crystal  space group  case  theory  remark  result  measured
cobalt monoboride  Cmcm, no. 63  -  HSE06  -  computed band gap 0.0 eV  CoB (Pnma): band gap 0 eV (a metal, no gap)
Cs2CaZn2Se2S2  C2/m  -  PET-OMAD-S+D3(BJ) (machine-learned potential)  -  shear modulus (Hill average) 22.11 GPa; Young's modulus (Hill average) 54.45 GPa; highest zone-centre vibration of the computed cell 275.6 cm⁻¹; energy of mixing from Cs2CaZn2S4 and Cs2CaZn2Se4 in the C2/m structure 9.499 meV/atom; Poisson's ratio (Hill average) 0.231; longitudinal speed of sound in a polycrystal 3.636 km/s  -
PtTa2S6  C2/m, no. 12  As substitutional on S (As_S) (site 1 of 3), 1 of 18 replaced  rVV10  -  density of states within about 0.4 eV of the Fermi level 0.175 states/eV per atom  -
Pd2NiTe2  Ibam  (010) surface, 22.5 Å film  MACE-MPA-0 (machine-learned potential)  -  surface energy 0.2 J/m²  -
CuCo2Te4  I41/amd, no. 141  neutral Cu-on-Co antisite (Cu_Co), 28-site supercell  PBEsol  -  density of states within about 0.4 eV of the Fermi level 0.505 states/eV per atom  -
ZrNbMo  Imma  -  r2SCAN  -  lattice constant a 5.361 Å; lattice constant b 5.581 Å; lattice constant c 7.688 Å  -
cobalt distannide  I4/mcm, no. 140  Bi substitutional on Co (Bi_Co), 1 of 8 replaced  MACE-MPA-0 (machine-learned potential)  -  substitution energy 2.3 eV  -
PtNi3  P63/mmc, no. 194  -  r2SCAN  -  density of states within about 0.4 eV of the Fermi level 1.137 states/eV per atom; spin polarisation near the Fermi level -72.13 %; largest spin moment on one atom 0.869 μB  -
TiIrRhGa  I-4m2, no. 119  -  r2SCAN  -  density of states within about 0.4 eV of the Fermi level 0.273 states/eV per atom  -
V2Nb3Ta2C7  R3m, no. 160  Ge substitutional on C (Ge_C) (site 6 of 7), x_Ge = 14.3%  r2SCAN  -  density of states within about 0.4 eV of the Fermi level 0.448 states/eV per atom  -
BeTlCl3  C2/m, no. 12  (110) face, thickness t = 13.6 Å  r2SCAN+rVV10  -  surface energy 0.2 J/m²  -
Hf4C2SbTe  P-6m2, no. 187  Mo substitutional on Sb (Mo_Sb), 1 of 4 replaced  r2SCAN+SOC  -  density of states within about 0.4 eV of the Fermi level 0.325 states/eV per atom  -
Ti2V2GeSi  P4mm  neutral Ge vacancy, 24-atom cell  optB88-vdW  -  density of states within about 0.4 eV of the Fermi level 0.822 states/eV per atom  -
ordered W0.875Mo0.125  R-3m, no. 166  -  optB86b-vdW  -  density of states within about 0.4 eV of the Fermi level 0.568 states/eV per atom  -
CaMg2S3  Immm  (010) surface, 13.5 Å film  LDA  -  ionization energy 5.4 eV  -
Zr2Zn3  Cmcm, no. 63  -  vdW-DF3-opt2  -  density of states within about 0.2 eV of the Fermi level 1.006 states/eV per atom  -
La2Cu3Si  P63/mmc, no. 194  -  PBEsol  -  density of states within about 0.4 eV of the Fermi level 0.430 states/eV per atom  -
zirconium trisulfide  P21/m, no. 11  Fe substitutional on S (Fe_S) (site 1 of 3), x_Fe = 2.78%  LDA  -  net spin moment of the cell 2 μB; largest spin moment on one atom 2.217 μB  -
cadmium titanium oxide  Pmc21, no. 26  -  DD-RSH-CAM  -  computed widest gap near the Fermi level 4.891 eV; computed gap between filled and empty levels 4.891 eV  CdTiO3 (phase not stated): band gap 2.8 eV
Ba2PtAl  R3m, no. 160  (11-20) face, thickness t = 4.4 Å  HSE06  -  work function 2.4 eV  -
Pb3SSeTe  C2/m, no. 12  F substitutional on S (F_S), 1 of 6 replaced  HSE06  doubtful: it includes the strain energy of another functional's geometry  substitution energy -1.6 eV  -
Ca4Au5In  P4/mmm  (110) surface, 5.0 Å film  r2SCAN  -  mean distance to the nearest neighbour 2.943 Å; distance between the film's outermost nuclei 3.271 Å; shortest distance between two atoms 2.921 Å  -
Ba5Sr2  R-3m  (11-20) surface, 3.4 Å film  PBEsol  -  surface energy 0.4 J/m²  -
NbW2Mo8  C2/m, no. 12  neutral W-site vacancy (V_W), 33-site supercell  PBEsol  -  density of states within about 0.4 eV of the Fermi level 0.611 states/eV per atom  -
BaCd  -  (110) film, about 9 Å thick, with Sr for the outermost Ba  PBEsol  -  mean distance to the nearest neighbour 3.468 Å; height between the outermost atoms 5.586 Å; distance from a replaced site to the nearest atom of the rest of the film 3.479 Å  -
Ba2AgSbO6  I4/m, no. 87  neutral Sb-site vacancy (V_Sb), 50-site supercell  HSE06  -  mean outward shift of the defect site's first shell of neighbours 0.284 Å; largest shift of a host atom 0.737 Å  -
NiPtTe10  C2/m  -  SevenNet-l3i5 (machine-learned potential)  -  volume 30 Å³ per atom  -
MnGeSe4  P2/m, no. 10  -  r2SCAN  -  density of states within about 0.2 eV of the Fermi level 0.236 states/eV per atom; spin polarisation near the Fermi level 21.28 %; largest spin moment on one atom 3.228 μB  -
full-Heusler HfNi2Sn  -  (110) face, thickness t = 8.8 Å  PBEsol  -  work function 4.2 eV  -
ZnCd5Se3S3  Pm, no. 6  -  PET-MAD-S 1.6 (machine-learned potential)  -  bulk modulus 56 GPa  -
Ge8S3Se4Te  Pm, no. 6  neutral Ge-site vacancy (V_Ge) (site 4 of 8), 32-site supercell, all Δμ = 0 relative to the elemental phases  HSE06  doubtful: it includes the strain energy of another functional's geometry  formation energy 0.9 eV  -
Heusler ZrNi2Ga  Fm-3m  (110) surface, 8.5 Å film  HSE06  doubtful: it includes the strain energy of another functional's geometry  surface energy 1.6 J/m²  -